rhombohedral Na₅CoF₈ [R3̄m, rhombohedral]
functional: PBE+U
net magnetic moment: 0.29 μB per atom

RuNbO4 [Cmmm], +0.8% biaxial strain in the (100) plane
functional: PBEsol
net magnetic moment: 0.04 μB per atom

cubic NiZrF₆ [Fm3̄m, cubic]
functional: PW91
net magnetic moment: 0.25 μB per atom

trigonal PbVCSn [P3m1, trigonal]
functional: LDA
net magnetic moment: 0.34 μB per atom

monoclinic Li₃SbNi₂O₆ [C2/m, monoclinic], C2/m configuration, 67% heteroatomic pairs
functional: HSEsol
net magnetic moment: 0.33 μB per atom

tetragonal TiNbO₄ [P4̄m2, tetragonal], external pressure of 1.5 GPa
functional: PBEsol
net magnetic moment: 0.15 μB per atom

tetragonal MnCo₆Pt [P4/mmm, tetragonal], +1.5% (100) biaxial strain, out-of-plane dimension fixed
functional: r2SCAN
net magnetic moment: 1.87 μB per atom

Fe2Co3Pt3 [P-4m2], +1.6% biaxial strain in the (001) plane
functional: PBEsol
net magnetic moment: 1.52 μB per atom

orthorhombic FePtPd₂Ni₄ [Pmm2, orthorhombic], biaxially strained by -0.5% in the (010) plane
functional: PBEsol
net magnetic moment: 0.79 μB per atom

Cu2NiSe3 [P-6m2], at 3 GPa
functional: r2SCAN
remark: doubtful
net magnetic moment: 0.17 μB per atom

hexagonal BeCe₂As₂Te [P6̄m2, hexagonal], external pressure of 4.5 GPa
functional: PBEsol
net magnetic moment: 0.31 μB per atom

Fe3Li [Pm-3m]
functional: PBEsol
net magnetic moment: 1.42 μB per atom

hexagonal Mn₄BO₇ [P6₃, hexagonal]
functional: r2SCAN
net magnetic moment: 1.37 μB per atom

Heusler FeCo₂In [Fm3̄m, cubic], external pressure of 9 GPa
functional: LDA
net magnetic moment: 1.28 μB per atom

hexagonal VMoSe₄ [P6̄m2, hexagonal]
functional: PBE
net magnetic moment: 0.15 μB per atom

TiW3Co8 [P-4m2]
functional: PBEsol
remark: doubtful
net magnetic moment: 0.17 μB per atom